compound, system, theory, remark, "migration barrier in the easiest direction minus the bulk's, plus the segregation energy [eV]"
diffusion of the Ti self-interstitial along the (101) twin boundary in C54 TiSi2, axes ordered a < b < c, PBEsol, not checked against measurements; a path might leave an antisite behind; may depend on the cell's width, 0.15